strontium indate (SrIn<sub>2</sub>O<sub>4</sub>) [#62], under biaxial strain of -0.8% in the (001) plane / DFT (PBEsol) (remark: without LO-TO splitting) / top optical phonon: 586 cm⁻¹